{"compound": "(0 0 1)-oriented PbS2 surface", "space_group": "Pnnm", "system": "10.9 Å thick layer", "method": "HISS", "remark": "doubtful: it includes the strain energy of another functional's geometry", "surface formation energy [J/m2]": 0.29}
{"compound": "NaFeP", "space_group": "P4/nmm", "method": "optPBE-vdW", "remark": "doubtful: it includes the strain energy of another functional's geometry", "heat of formation [eV atom⁻¹]": -0.49}
{"compound": "(11-20)-oriented Rb3OI surface", "space_group": "P63/mmc", "system": "11.6 Å thick layer", "method": "MACE-MPA-0 (machine-learned potential)", "surface formation energy [J/m2]": 0.11}
{"compound": "Nb2Cr3Co", "space_group": "R-3m", "system": "Ni(Co) defect, 1 out of 4", "method": "HSE06", "remark": "doubtful: a missing or small moment may come from starting with too little spin, or none", "energy of substitution [eV]": -0.64}
{"compound": "TaMoSi", "space_group": "Ima2", "method": "PET-OMat-S (machine-learned potential)", "B0 [GPa]": 226}
{"compound": "(1 0 0)-oriented Ga2AlP2Sb surface", "space_group": "Imm2", "system": "8.0 Å thick layer", "method": "r²SCAN+SOC", "remark": "doubtful: it includes the strain energy of another functional's geometry", "surface formation energy [J/m2]": 0.71}
{"compound": "(1 0 0)-oriented MgAuZn2 surface", "space_group": "I4/mmm", "system": "10.1 Å thick layer", "method": "vdW-DF2", "vacuum work function [eV]": 3.81}
{"compound": "CsAlF4", "space_group": "P-62m", "system": "Si(Al) defect, 1 out of 6", "method": "WC", "remark": "doubtful", "net magnetic moment of the simulation cell (spin only) [μB]": 0.332, "maximum local spin moment [μB]": 0.019}
{"compound": "InAlPAs", "space_group": "Pmn21", "system": "(100) surface, 8.2 Å film", "method": "PBEsol", "electron affinity χ [eV]": 4.11}
{"compound": "ordered Ta0.25Nb0.75B", "space_group": "Pm-3m", "method": "PBEsol", "theoretical VBM–CBM gap [eV]": 0.00}
{"compound": "Ag2CuAlSe4", "space_group": "I-4", "system": "O(i)× defect, 32-site supercell, all Δμ = 0 relative to the elemental phases", "method": "r²SCAN", "formation energy [eV]": -1.07}
{"compound": "BaNi2Al9", "space_group": "P6/mmm", "system": "Cu(Ni) defect, 1 out of 4", "method": "LAK", "remark": "doubtful: it includes the strain energy of another functional's geometry", "energy of substitution [eV]": 1.62}
{"compound": "Al4GaN3As2", "space_group": "P1", "method": "PBEsol", "average volume per atom [A^3/atom]": 14.5}
{"compound": "BaAu2InSn", "space_group": "P4/nmm", "method": "WC", "average DOS within approximately ±0.2 eV of the Fermi level [states/eV per atom]": 0.529}
{"compound": "BaIrF6", "space_group": "R-3m", "system": "K(Ba) defect, 1 out of 8", "method": "PBEsol", "energy of substitution [eV]": 4.08}
{"compound": "InAlBP3", "space_group": "P3m1", "system": "(11-20) surface, 3.7 Å film", "method": "LDA", "electron affinity χ [eV]": 4.28}
{"compound": "In3SbTe2", "space_group": "C2/m", "system": "Cl(Te) defect, 1 out of 10", "method": "PBEsol", "energy of substitution [eV]": -0.63}
{"compound": "(1 1 0)-oriented CaMgAu2 surface", "space_group": "P4/mmm", "system": "9.7 Å thick layer", "method": "r²SCAN", "vacuum work function [eV]": 3.26}
{"compound": "TaNb7N5", "space_group": "Amm2", "system": "Vac(Nb)× defect (site 1 of 4), 26-site supercell, all Δμ = 0 relative to the elemental phases", "method": "BEEF-vdW", "remark": "doubtful: it includes the strain energy of another functional's geometry", "formation energy [eV]": 2.48}
{"compound": "YbNi2Ge2", "space_group": "I4/mmm", "system": "(100) surface, 8.0 Å film", "method": "r²SCAN", "remark": "doubtful", "average DOS within approximately ±0.2 eV of the Fermi level [states/eV per atom]": 1.567}
{"compound": "(1 0 0)-oriented Au8Sb surface", "space_group": "I4/mmm", "system": "8.9 Å thick layer", "method": "r²SCAN", "surface formation energy [J/m2]": 0.84}
{"compound": "ordered Ta0.25Nb0.75As0.5P0.5", "space_group": "Cm", "method": "PET-MAD-S 1.6 (machine-learned potential)", "heat of formation [eV atom⁻¹]": -0.92}
{"compound": "GdAl2Si2", "space_group": "P-3m1", "system": "Ca(Gd) defect, 1 out of 6", "method": "SCAN+rVV10", "average DOS within approximately ±0.4 eV of the Fermi level [states/eV per atom]": 0.275, "spin polarization near EF [%]": 10.49, "net magnetic moment of the simulation cell (spin only) [μB]": 36.39, "maximum local spin moment [μB]": 6.956}
{"compound": "Fe4RuCoAl6", "space_group": "Cmmm", "method": "r²SCAN", "heat of formation [eV atom⁻¹]": -0.33}